First-principles data

Within DD-RSH-CAM, an interstitial Ru atom in α-GeSe (Pnma, No. 62) is found to have a d_NN(Ru–Ge) at q = +2 of 2.36 Å, a d_NN(Ru–Ge) at q = +1 of 2.38 Å, a d_NN(Ru–Ge) at q = 0 of 2.39 Å, a d_NN(Ru–Ge) at q = -1 of 2.37 Å and a d_NN(Ru–Ge) at q = -2 of 2.36 Å.